Computed values

In2Ga2PAs3 (space group P3m1), +3.6% uniaxial strain along [0001]; vdW-DF2; average volume per atom 29 Å3/atom
ZnSbP (space group I212121, no. 24); r²SCAN; average volume per atom 23 Å3/atom
YInAl2N4 (space group I-4, no. 82); PET-OMAD-S+D3(BJ) (machine-learned potential); average volume per atom 13 Å3/atom
CsLiCdF6 (space group P312, no. 149); r²SCAN+D3(BJ)-ATM; average volume per atom 18 Å3/atom
MgPt6Zn (space group Fm-3m, no. 225); HSE; average volume per atom 15 Å3/atom
IrTeBr (space group P3m1); r²SCAN+D3(BJ); average volume per atom 26 Å3/atom
Li4Be4AsP3 (space group Imm2, no. 44); PET-MAD-S 1.6 (machine-learned potential); average volume per atom 15 Å3/atom
SrZn4Pd (space group P-6m2, no. 187); GGA-PBEsol; average volume per atom 18 Å3/atom
MgZn4O5 (space group I4/mmm, no. 139), +1.5% (100) biaxial strain; PET-OMAD-S (machine-learned potential); average volume per atom 10 Å3/atom
SrAgO2 (space group C2/m, no. 12), -1.2% axial strain in the [001] direction; r²SCAN; average volume per atom 15 Å3/atom
CsLiZnO2 (space group P3m1); r²SCAN; average volume per atom 15 Å3/atom
Zr3AgZn2 (space group P4/mmm, no. 123), -0.8% (001) biaxial strain; GGA-PBEsol; average volume per atom 18 Å3/atom
MgGeAs2 (space group I-42d); r²SCAN+rVV10; average volume per atom 24 Å3/atom
Zn2SnSiO6 (space group R3, no. 146); r²SCAN; average volume per atom 10 Å3/atom
AlB2N3 (space group P3m1, no. 156); GGA-PBEsol; average volume per atom 7 Å3/atom
YRuSi (space group P-6m2, no. 187); PET-OMAD-S (machine-learned potential); average volume per atom 19 Å3/atom